DFT results

According to PET-OMat-S (machine-learned potential), the (001) surface of Co3Si (space group Cmcm) (5.5 Å film) has a surface energy per unit area of 2.44 J m⁻².
According to r2SCAN meta-GGA, the (001) surface plane of orthorhombic ScHfZr2 (space group Pnma, no. 62) (6.4 Å film) has an electron work function of 3.20 eV.
According to r²SCAN+rVV10, the (110) surface plane of tetragonal Ti5CN4 (space group I4/mmm, no. 139) (4.2 Å film) has an electron work function of 2.74 eV.
At the r2SCAN meta-GGA level, the (100) surface plane of monoclinic Pt5Cu (space group C2/m, no. 12) (5.8 Å film) shows a calculated band-gap energy of 0.00 eV.
At the DFT (PBEsol) level, SrCrO4 (space group I41/a) shows a conduction-band effective mass of 1.98 m_0.
According to r2SCAN meta-GGA, a Hf-for-Zr substitution in monoclinic AgFeZr2F11 (space group C2/m, no. 12) (1 in 4) (remark: doubtful) has a substitution energy E_sub of -0.15 eV.
According to r²SCAN+rVV10, perovskite LuGaO3 (space group Pnma) has a calculated E_g^dir of 4.773 eV.
According to DFT (PBEsol), a Sn-for-As substitution in monoclinic Al6N3P2As (space group Pm, no. 6) (1 in 4) has a substitution energy E_sub of 1.93 eV.
According to HSE06 hybrid DFT, tetragonal ZrTiPt2Pd4 (space group P4/mmm, no. 123) (remark: doubtful: the average over energy may be far from the value at the Fermi level itself, and can even change the other way) has an electronic density of states near the Fermi level (within about 0.4 eV) of 0.280 states/eV per atom.
At the r2SCAN meta-GGA level, orthorhombic Cr3PtAu4 (space group Cmmm, no. 65) (remark: not the ground state) shows a volume of 16.6 Å^3/atom.
According to DFT (PBEsol), Mo2Pd10CuAg3 (space group Amm2) (remark: doubtful: it relaxed to a cell whose proportions differ from the given one's by over 8%) has an electronic density of states near the Fermi level (within about 0.4 eV) of 0.754 states/eV per atom and a formation energy referenced to the I4/mmm phases of MoPd5Ag2 and MoPd5Cu2 of 12.51 meV/atom.
According to DFT-LDA, monoclinic ZrTeSe4 (space group P2/m, no. 10) (remark: doubtful: it includes the strain energy of another functional's geometry) has a ΔH_f of -0.65 eV/atom.
At the DFT (PBEsol) level, a P-for-S substitution in monoclinic Ag2Al2SSe3 (space group C2, no. 5) (1 in 4) shows a M_tot per cell of 1 Bohr magnetons and a highest spin magnetic moment among all atomic sites of 0.163 Bohr magnetons.
At the DFT (PBEsol) level, hexagonal La3CrAl3Ge2 (space group P-62m, no. 189) shows a stiffness matrix element C13 of 56.92 GPa, a stiffness matrix element C33 of 154.9 GPa, a stiffness matrix element C44 of 80.04 GPa, a highest spin magnetic moment among all atomic sites of 2.756 Bohr magnetons, a Poisson's ratio (Hill) of 0.213 and a speed of sound (longitudinal, polycrystalline) of 5.004 km/s.
According to r2SCAN meta-GGA, the (010) surface plane of monoclinic TiNiAl6 (space group C2/m, no. 12) (5.9 Å film) (remark: doubtful: it includes the strain energy of another functional's geometry) has a surface energy per unit area of 1.49 J m⁻².
According to PET-MAD-S 1.6 (machine-learned potential), monoclinic Sc8Te7Se5 (space group Pm, no. 6) has a ΔH_f of -1.51 eV/atom.
At the HSE06 hybrid DFT level, Sc3Ag3Te4Se2 (space group C2/m) shows a calculated band-gap energy of 1.09 eV.
According to HSE06 hybrid DFT, a neutral Pt vacancy (12-fold site) in monoclinic Ca3Pt6PdB2 (space group C2/m, no. 12) (36-atom cell, from the pure elements) (remark: doubtful: it includes the strain energy of another functional's geometry) has a defect formation energy of 2.59 eV.
At the DFT (PBEsol) level, the (100) surface plane of orthorhombic CdHg4S2Se3 (space group Imm2, no. 44) (6.4 Å film) shows a surface energy per unit area of 0.27 J m⁻².
At the HSE06 hybrid DFT level, TaAl (space group P63/mmc) shows an electronic density of states near the Fermi level (within about 0.4 eV) of 0.324 states/eV per atom.
At the DD-RSH-CAM level, Mn substituting for Li in LiH2AsOF6 (space group Imma) (1 in 4) (remark: doubtful) shows a calculated largest spacing between adjacent energy levels near the Fermi level of 5.510 eV.
According to HSE06+D3, a nanosheet of monoclinic ScSbSeTe2 (space group C2/m, no. 12) (1 layer) has an E_vac − E_VBM of 5.64 eV.
At the HSE06 hybrid DFT level, a C-for-P substitution (next to 3 Mo and 3 Ta) in trigonal TaWMo2P4 (space group P3m1, no. 156) (1 in 16) shows an electronic density of states near the Fermi level (within about 0.4 eV) of 0.299 states/eV per atom.
According to HSEsol, the (010) surface plane of monoclinic ScInZnSe3 (space group P21/m, no. 11) (5.8 Å film) has a CBM depth below vacuum of 3.40 eV.
At the DFT (PBEsol) level, the (11-20) surface plane of rhombohedral Y2NiZnO6 (space group R-3, no. 148) (5.4 Å film) shows an E_vac − E_VBM of 6.05 eV.
According to DFT-LDA, Sn substituting for As (4-fold site) in Sr2MgRh4As3 (space group C222) (1 in 9) has an electronic density of states near the Fermi level (within about 0.4 eV) of 0.499 states/eV per atom.
At the r²SCAN+D3(BJ) level, an As-for-Se substitution (site 1 of 2) in orthorhombic Hg4SSe3 (space group Pmn21, no. 31) (1 in 12) shows a substitution energy E_sub of 1.35 eV.
At the HSE06 hybrid DFT level, a neutral As vacancy in triclinic Ca2AlGeAs (space group P-1, no. 2) (30-atom cell, from the pure elements) (remark: doubtful: it includes the strain energy of another functional's geometry) shows a defect formation energy of 3.21 eV.
According to PBEsol+DMFT, Co2In3 (space group P-3m1) has a calculated band-gap energy of 0.00 eV.
At the SG4 level, tetragonal Ta3In (space group P4/mmm, no. 123) shows an electronic density of states near the Fermi level (within about 0.2 eV) of 0.556 states/eV per atom, a Fermi velocity averaged over the Fermi surface of 3.753 10⁵ m/s, a Voigt–Reuss–Hill shear modulus of 81.97 GPa, a modulus of elasticity (Hill average) of 211.9 GPa, a stiffness matrix element C11 of 255.7 GPa and a stiffness matrix element C12 of 153.1 GPa.
According to DFT (PBEsol), the (10-10) surface plane of hexagonal ZrCoC (space group P-62m, no. 189) (10.3 Å film) has an electron work function of 3.09 eV.
According to BEEF-vdW, a Sc-for-Al substitution in tetragonal aluminium nitride (space group P42/mnm, no. 136) (1 in 32) has a substitution energy E_sub of 0.03 eV.